First-principles data

LDA run on Mn9PtFe2 (space group #123), uniaxially strained by +3% along [100], zero transverse strain finished: mean distance to the closest neighbouring atom = 2.412 angstrom, shortest center-to-vertex distance in the Fe coordination polyhedron = 2.375 angstrom, distance from iron to the furthest atom in its first coordination sphere = 2.497 angstrom
SCAN run on PbLa4Sb2 (space group #122), (001) biaxial strain, ε = +0.8% (remark: doubtful: the average over energy may be far from the value at the Fermi level itself, and can even change the other way) finished: N(E) within ~0.4 eV of E_F = 0.832 states/eV per atom
r²SCAN+rVV10 run on SbBN2 (space group #51) finished: N(E) within ~0.2 eV of E_F = 0.437 states/eV per atom
PBEsol run on TaSi2C3 (space group #156), uniaxially strained by +3% along [0001], zero transverse strain finished: mean distance to the closest neighbouring atom = 1.947 angstrom, shortest center-to-vertex distance in the Si coordination polyhedron = 1.916 angstrom, distance from silicon to the furthest atom in its first coordination sphere = 1.984 angstrom
PBE run on WTa3C2N2 (space group #8), (100) biaxial strain, ε = -1.2% finished: calculated band gap E_g = 0.00 eV
WC run on wurtzite GaN (space group P63mc), +0.5% biaxial strain in the (0001) plane finished: calculated smallest valence-to-conduction band gap at the same k-point = 1.846 eV; vs expt.: unstrained GaN (P63mc): band gap 3.4 eV (bulk)
HSE06 run on ZrSc2SrO6 (space group #155) finished: calculated smallest valence-to-conduction band gap at the same k-point = 4.653 eV
PET-OMat-S (machine-learned potential) run on Nb3TaN4 (space group #6) finished: frequency of the lowest Γ-point optical mode (negative values denote imaginary frequencies) = 88.94 cm-1
LDA run on In4S5Se (space group #5) finished: cell length a = 11.41 angstrom, b-axis lattice constant = 6.560 angstrom, lattice parameter c = 7.043 angstrom, theoretical density = 5.286 g/cm^3, mean distance to the closest neighbouring atom = 2.542 angstrom, lattice angle β of the conventional cell = 123.6 °
PBEsol run on rhombohedral Sb (space group R-3m) finished: frequency of the lowest Γ-point optical mode (negative values denote imaginary frequencies) = 92.73 cm-1
PBE run on Cu3TeS3Cl (space group #160), (0001) biaxial strain, ε = +1.6% finished: strain perpendicular to the (0001) plane = -1.084 %
PBE run on Al2CuPt (space group #10) finished: N(E) within ~0.2 eV of E_F = 0.322 states/eV per atom, mean carrier speed at the Fermi energy = 7.387 10⁵ m/s